Compound; Case; Theory; Remark; Result
V_O with added N near the a-SiO2/a-InGaZnO4 interface; 1.2 Å deep in a-InGaZnO4, measured from interface 2; hybrid DFT (HSE06); "one site in one model; the glass itself may hold the carrier; the defect moves or rebonds away from this site; an unsure charge correction; this method missed its lab check"; transition level above valence band of amorphous InGaZnO4 (+4/-1) 1.76 eV
Cu interstitial near the amorphous Al2O3/amorphous InGaZnO4 interface; distance to interface 1 = 1.2 Å, in a-InGaZnO4, CN(O) = 4 at q = +3, CN(O) = 3 at q = +1; TASK; one site in one model; transition level above valence band of amorphous InGaZnO4 (+2/+1) 1.24 eV
tin substituting for gallium together with added hydrogen near the amorphous HfO2/amorphous InGaZnO4 interface; 1.2 Å deep in a-InGaZnO4, measured from interface 1; hybrid DFT (HSE06); "one site in one model; one charge is only metastable; includes a wider rearrangement of the stack; an unsure charge correction; this method missed its lab check"; transition level above valence band of amorphous InGaZnO4 (+2/+1) 4.37 eV